First-principles data

Ga3PAsSb in P3m1, (11-20) surface, 4.1 Å film
functional: PBE
electron affinity: 3.52 eV

Hf3S5Te, sheet
functional: HSE06
electron affinity: 4.74 eV

monoclinic HfSn2S6 in C2/m, freestanding sheet, 2-layer
functional: PBE
electron affinity: 5.87 eV

rhombohedral InGaS3 in R3c, (11-20) face, slab thickness = 6.4 Å
functional: r2SCAN
electron affinity: 4.90 eV